Simulation summary

Compound	Case	Theory	Remark	Al 2p3/2 binding energy shift relative to the substrate peak [eV]	Al 2p3/2 BE shift from the substrate line (initial-state part only) [eV]	Screening component of the substrate-referenced aluminum 2p3/2 binding-energy shift [eV]
bare (0001) surface of α-Al2O3	surface Al atom (bonded to 3 O, and to F of the adsorbate; 0.3 Å above the adsorbate-free surface's top heavy atom; Al-O 1.68 to 1.78 Å, Al-adsorbate F 1.89 Å) beside intact adsorbed SF4, adsorbate coverage of 0.73 per nm²	r2SCAN ΔSCF on r2SCAN+rVV10 geometries	its lab check passed, but had no case like this; partly dissociated, with a bond stretched by over 18%; at best metastable, as a reacted form is lower	0.76	0.34	0.42